rev-vdW-DF2 on r2SCAN+rVV10 geometries run on glassy GeS₂, one He atom, most stable location in one simulation box, center-to-nearest-atom distance in undisturbed glass: 3.11 Å, shortest contact: He···S 3.15 Å (remark: not checked against measurements; a learned potential made the glass) finished: incorporation energy E_inc (free-gas reference, negative means bound) = -0.02 eV
r2SCAN+rVV10 run on amorphous Al2O3, one Kr atom, at one cell's lowest site, centred 2.33 Å from the nearest atom of the undisturbed glass, closest contact Kr to Al 2.75 Å (remark: not checked against measurements; a learned potential made the glass) finished: incorporation energy E_inc (free-gas reference, negative means bound) = 1.26 eV, zero-point energy correction to the solution energy = 0.02 eV
optB86b-vdW on r2SCAN geometries run on trigonal Ta₂C (P3̄m1), Ru interstitial (remark: not checked against measurements; a lower, disordered structure isn't counted) finished: Ru defect formation energy (reference: elemental bulk Ru) = 6.30 eV
r2SCAN+rVV10 on rescaled r2SCAN geometries run on TiAl (P4/mmm), N trapped at a vacancy of Al, N next to 1 Al and 4 Ti, including the vacancy's formation, N taken from NH3 with release of H2, removed Al referred to the pure element (remark: not checked against measurements; run without spin, though r2SCAN would give the crystal moments) finished: solution energy E_sol excluding zero-point energy = 0.91 eV, energy of dissolution (r2SCAN ZPVE included) = 0.49 eV
PBE0-D3(BJ) on r2SCAN+rVV10 geometries run on organosilicate glass (SiCOH) with CH2 as a quarter of its bridges (modelled as Si32C16O48H32), one HCl molecule, at one cell's lowest site, centred 2.78 Å from the nearest atom of the undisturbed glass, closest contact H to O 1.92 Å (remark: not checked against measurements; the glass is a bond-switching model) finished: incorporation energy E_inc (free-gas reference, negative means bound) = -0.49 eV
r2SCAN on r2SCAN+rVV10 geometries run on phosphosilicate glass with one P to eight Si (modelled as Si32P4O74), one CH4 molecule, at one cell's lowest site, centred 2.99 Å from the nearest atom of the undisturbed glass, closest contact H to O 2.53 Å (remark: not checked against measurements; the glass is a bond-switching model) finished: incorporation energy E_inc (free-gas reference, negative means bound) = -0.03 eV
PBEsol on r2SCAN geometries run on Pb_i in amorphous Al₂O₃, charge state +3, EF at midgap, averaged over the lowest-energy site of each cell (remark: not checked against measurements; a learned potential made the glass; charge or spin leaves the guest in some cells; the glass settled further in some cells; this method may prefer other sites) finished: formation energy in the Pb-rich limit (bulk Pb reference) = 4.25 eV, solution energy relative to a free Pb atom = 0.90 eV
r²SCAN run on hexagonal Ti₂AlC (P6₃/mmc), Cu interstitial (remark: not checked against measurements) finished: Cu defect formation energy (reference: elemental bulk Cu) = 0.25 eV
PBEsol on rescaled r2SCAN geometries run on Ti (P63/mmc), interstitial B, most stable site, B next to 6 Ti, B taken from α-rhombohedral B (remark: the same calculation in r2SCAN missed its lab check on heats of solution) finished: solution energy E_sol excluding zero-point energy = -0.19 eV
r²SCAN run on cubic RuAl (Pm3̄m), oxygen trapped by the ruthenium vacancy, O coordination: 2 Al + 3 Ru, vacancy E_f included, O ref.: H₂O with H₂ evolved, Ru ref.: pure element (remark: not checked against measurements) finished: solution energy E_sol excluding zero-point energy = 2.33 eV, ZPE-corrected solution energy = 2.12 eV
RPBE on r2SCAN geometries run on tetragonal CuAl₂ (I4/mcm), Au-for-Cu substitution (remark: not checked against measurements) finished: E_sol(Au), μ_Au = E_bulk(Au), μ_Cu = E_bulk(Cu) = -0.11 eV
DD-PBE0 on r2SCAN geometries run on isolated Al atom dissolved in bond-switching-generated amorphous SiO₂ of standard density, defect charge 0, energetically preferred site of each cell, arithmetic mean over cells (remark: not checked against measurements; the glass is a bond-switching model) finished: solution energy relative to a free Al atom = -1.48 eV